Calculated properties

Se on O's site in monoclinic ZrO2 (P21/c) (on the O site with 3 Zr neighbours at a mean 2.09 Å, net spin 1 μB at charge +3 and 0 μB at charge +2) was studied in HSE06 hybrid DFT (remark: it has rearranged away from the named sites; one charge is never the lowest (negative U); the host also self-traps holes; such energies were too low in their lab check), where its Eem for hole capture at q = +2 (vertical, if radiative) equals 0.43 eV and its vertical optical ionization energy, hole to the valence band, initial charge state +3 equals 2.41 eV. Within RPBE//rev-vdW-DF2, the reaction Si2H6* → 2 SiH3* on Si-terminated NiSi2(111) precovered with 9.5 Cl per nm² (1.15 nm² cell) (remark: not checked against measurements; the surface itself rearranges; the layer rearranges into a higher form than its reference, and a lower one may exist) is found to have a reaction energy relative to isolated adsorbed species, without coadsorbate interactions of 2.65 eV. Solute Y atoms in RuAl (#221) (rich limits set by the pure elements or spontaneous vacancies, ignoring other compounds) was studied in r2SCAN meta-GGA (remark: this method missed its lab check; this route is in doubt), where its equilibrium activation energy Q for diffusion via Ru vacancies in the Ru-rich limit, measured from its lowest-energy site equals 4.61 eV, its Q (V_Al mechanism, equilibrium, Ru-rich, from the most stable site) equals 5.45 eV, its Q (V_Ru mechanism, equilibrium, Al-rich, from the most stable site) equals 2.28 eV and its equilibrium activation energy Q for diffusion via Al vacancies in the Al-rich limit, measured from its lowest-energy site equals 8.81 eV. MoCo2B4 (#71) was studied in r2SCAN meta-GGA (remark: not checked against measurements), where its Mo d contribution to the projected density of states at the Fermi level equals 23 %, its PDOS_Co-p(EF)/ΣPDOS(EF) equals 1 %, its Co d contribution to the projected density of states at the Fermi level equals 59 %, its percentage B s character of the projected density of states at the Fermi level equals 1 % and its PDOS_B-p(EF)/ΣPDOS(EF) equals 15 %. A Zn atom (bonded to 4 O; to 5 O without the defect; 1.80 Å from the defect) at an O vacancy (charge 0; the missing O was bonded to 1 In and 3 Zn; nearest metals Zn at 1.5 Å, Zn at 1.7 Å, Zn at 1.8 Å, In at 2.8 Å and In at 2.9 Å) in amorphous oxide of In and Zn in the atomic ratio 1:2 was studied in r2SCAN meta-GGA (remark: not checked against measurements; a learned potential made the glass; with the core hole its sign may differ), where its initial-state Zn 1s core-level shift (CLS) from the mean Zn binding energy in the defect-free film equals 0.50 eV and its initial-state Zn 1s core-level shift (CLS) from the same atom's binding energy in the pristine structure equals 0.67 eV. An In atom (bonded to 5 O; 2.58 Å from the defect) at interstitial H (charge -1; as a hydroxyl; nearest metals In at 2.5 Å, In at 2.6 Å, In at 2.6 Å, In at 2.7 Å and In at 3.0 Å) in amorphous-phase In2O3 was studied in HSE06 on r2SCAN geometries (remark: such values missed their lab check, which had only other elements; a learned potential made the glass; it may ionize in a larger cell; metals trap two of the electrons, and in HSE06 such forms are almost never as stable as charge +1; includes a lasting rearrangement of the glass), where its ¹¹⁵In NQCC (C_Q) equals 199 MHz. Within ωB97X-D3(BJ), the reactant complex of the gas-phase oxidative addition Ru(Me-amd)2(CO) + SiH2Cl2 → RuH(Me-amd)2(SiHCl2)(CO) (singlet; Me-amd: N,N'-dimethylacetamidinate) is found to have a relative entropy at 298 K and 1 bar (vs. separated reactants) of -210.4 J/(mol K), an additional inter-reactant Ru–Cl bond distance of 2.50 angstrom, a Mayer bond order for the additional inter-reactant Ru-Cl bond of 0.39, an additional inter-reactant N–Si bond distance of 2.01 angstrom, a Mayer bond order for the additional inter-reactant N-Si bond of 0.55 and a Hirshfeld partial charge summed over the first reactant's atoms of 0.21 e. Within binary-encounter-Bethe (BEB) theory on G0W0 levels//ωB97X-D3(BJ), gaseous hfac (name: the neutral radical of the hexafluoroacetylacetonato ligand) (remark: not checked against measurements) is found to have a peak position of the electron-impact ionization cross section of 110 eV.